crystal & symmetry & case & theory & remark & result & experimental value \\
\hline
BiSbSe$_3$ & - & sheet, two layers, turned 180°, Se over Bi & SevenNet-l3i5+D3(BJ) (machine-learned potential) & - & interlayer binding energy of the bilayer 0.359 J/m² & - \\
Sn$_2$Si$_3$Ge$_3$ & Pm & 1 + 1 superlattice & rSCAN & doubtful: it includes the strain energy of another functional's geometry & E$_f$ 0.10 eV per atom & - \\
MgZnO$_2$ & Pmc2$_1$ & - & GGA-PBEsol & - & mean atomic volume 11.9 Å3/atom & - \\
Y$_6$AlGaC$_2$ & Fm$\bar{3}$m & 1 + 1 superlattice & GGA-PBEsol & - & E$_f$ -0.49 eV per atom & - \\
zinc-blende GaN & F-43m & - & r²SCAN & - & m$_h$* (harmonic average over directions) 0.380 m₀ & GaN (hexagonal, P63mc): hole mass 0.8 m_e (300 K) \\
YInAlN$_3$ & P3m1 & - & GGA-PBE & doubtful: it includes the strain energy of another functional's geometry & E$_f$ -0.69 eV per atom & - \\
MoWSe2Te2 & P-6m2 & 1 + 1 superlattice & r²SCAN & doubtful: it includes the strain energy of another functional's geometry & E$_f$ -0.38 eV per atom & - \\
GaSbAl2N2As2 & P3m1 & 1 + 1 superlattice & MACE-MPA-0 (machine-learned potential) & - & mean atomic volume 18.7 Å3/atom & - \\
MoGeSi & I4mm & - & TPSS & - & density of states within about 0.4 eV of the Fermi energy 0.179 states/eV per atom & - \\
Pd$_2$Fe$_2$CoPtNi$_2$ & Pmmm & 1 + 1 superlattice & revPBE & - & magnetic moment per atom 1.29 μ_B/atom & - \\
InGaSeS & Pm & 1 + 1 superlattice & r²SCAN & doubtful: it includes the strain energy of another functional's geometry & E$_f$ -0.62 eV per atom & - \\
SnSiO$_4$ & F$\bar{4}$3m & - & DFT-LDA & - & bulk modulus 108 GPa & - \\
GeBi2Te4 & - & sheet, two layers, parallel, Te over Te & GGA-PBE & - & IP 4.86 eV & - \\
In$_2$AlGaO$_6$ & P$\bar{3}$m1 & 2 + 2 superlattice & GGA-PBEsol & - & D$_{calc}$ 6.230 g/cc; mean NN distance 1.964 Å; lattice parameter a 3.293 Å; c lattice constant 23.97 Å; average bond length from Ga to its 5 closest atoms 1.930 Å; average bond length from Al to its 5 closest atoms 1.891 Å & - \\
In$_4$AlGaAs$_4$Sb$_2$ & P3m1 & 2 + 2 superlattice & PET-MAD-S 1.6 (machine-learned potential) & - & E$_f$ -0.35 eV per atom & - \\
tetragonal tungsten disilicide & - & - & r2SCAN+D3(BJ) & - & calculated band gap 0.00 eV & WSi2 (hexagonal, P6222): band gap 0.4 eV (film, from temperature dependence of resistivity, resistivity versus temperature) \\